First-principles data

HSEsol predicts that rock-salt ScN (space group Fm-3m, no. 225) (under uniaxial strain of +3% in the [111] direction) has a calculated band gap of 0.7 eV. Measurements on unstrained ScN (Fm-3m) find a band gap of 0.9 eV.
LAK predicts that cubic ScRhNiGa (space group F-43m, no. 216) has a calculated band gap of 0.0 eV.